Q: What does DFT (PBEsol) give for S substituting for Si at the Σ5 (310)[001] symmetric tilt grain boundary in fluorite CoSi2 (1.12 solute atoms per nm²) (remark: not checked against measurements; a lower structure may exist)?
A: The segregation energy from the same sort of site in bulk CoSi2 (negative if bound) (most stable site) is -1.25 eV.